Crystal, Space group, Method, Remark, Bulk/shear modulus ratio, Longitudinal wave speed c_L [km s⁻¹], Shear-wave speed c_s [km s⁻¹], Average acoustic velocity [km s⁻¹], Debye characteristic temperature [K], Lower limit of lattice thermal conductivity [W/m-K]
La2MnIr3, R-3m, r2SCAN, "metallic, and in good metals electrons carry most of the heat", 3.13, 3.95, 1.87, 2.10, 234, 0.60
CeCo12B6, R-3m, r2SCAN, "metallic, and in good metals electrons carry most of the heat", 1.75, 6.94, 3.95, 4.39, 610, 1.8
LaY2ZrN4, P2/m, r2SCAN, "metallic, and in good metals electrons carry most of the heat", 1.50, 7.17, 4.26, 4.72, 572, 1.4
CeIrGe3, I4mm, r2SCAN, "metallic, and in good metals electrons carry most of the heat", 2.14, 4.40, 2.36, 2.64, 291, 0.70
Mg2ZrIr, F-43m, r2SCAN, "metallic, and in good metals electrons carry most of the heat", 3.03, 4.65, 2.23, 2.51, 286, 0.74
Sc4Pd3Au, R-3m, r2SCAN, "metallic, and in good metals electrons carry most of the heat", 3.12, 4.64, 2.20, 2.48, 280, 0.73
Mg2VIr3, Cmmm, r2SCAN, "metallic, and in good metals electrons carry most of the heat", 1.80, 5.02, 2.83, 3.15, 387, 1.0
BaCoRuO5, P-1, r2SCAN+U, -, 1.63, 5.18, 3.01, 3.34, 423, 1.1
BaPt4Bi12, Im-3, r2SCAN+rVV10, "metallic, and in good metals electrons carry most of the heat", 4.10, 2.94, 1.26, 1.42, 138, 0.32
Ho2Co3Si5, C2/c, r2SCAN, "metallic, and in good metals electrons carry most of the heat", 1.61, 6.10, 3.56, 3.95, 482, 1.2
SrZnGa3, I-4m2, r2SCAN, "metallic, and in good metals electrons carry most of the heat", 1.50, 4.36, 2.59, 2.87, 313, 0.71
GaGeSb, P-3m1, r2SCAN+rVV10, "metallic, and in good metals electrons carry most of the heat", 1.61, 4.41, 2.57, 2.85, 284, 0.60
LuNi5, P6/mmm, r2SCAN, "metallic, and in good metals electrons carry most of the heat", 2.06, 5.32, 2.88, 3.22, 408, 1.1
CaHfN2, R-3m, r2SCAN, -, 1.28, 6.85, 4.24, 4.67, 592, 1.5
YAu2Ga2, P4/nmm, r2SCAN, "metallic, and in good metals electrons carry most of the heat", 4.00, 3.74, 1.62, 1.83, 202, 0.53
Mg3TiPd12, P4/mmm, r2SCAN, "metallic, and in good metals electrons carry most of the heat", 3.21, 4.73, 2.22, 2.50, 301, 0.84
TiIr4Zn3, I4/mmm, r2SCAN, "metallic, and in good metals electrons carry most of the heat", 2.25, 5.01, 2.65, 2.96, 367, 1.0
Mn3CoB4, Pm, r2SCAN, "metallic, and in good metals electrons carry most of the heat", 1.48, 8.54, 5.09, 5.63, 833, 2.6
MoZn, I4/mmm, r2SCAN, "metallic, and in good metals electrons carry most of the heat", 3.16, 5.28, 2.49, 2.80, 340, 0.95
Sc2Se2S, C2/m, r2SCAN, -, 1.64, 5.01, 2.91, 3.23, 334, 0.73
MgNi4P2, P42/mnm, r2SCAN, "metallic, and in good metals electrons carry most of the heat", 2.73, 6.42, 3.18, 3.57, 464, 1.4
La6Ti3S14, P3, r2SCAN, -, 2.19, 4.84, 2.58, 2.88, 298, 0.67
Sc4C2Se, Cmcm, r2SCAN, "metallic, and in good metals electrons carry most of the heat", 1.48, 7.27, 4.34, 4.80, 566, 1.4
Sr2Ir3PdSi4, P-4m2, r2SCAN, "metallic, and in good metals electrons carry most of the heat", 3.81, 4.54, 2.00, 2.26, 258, 0.70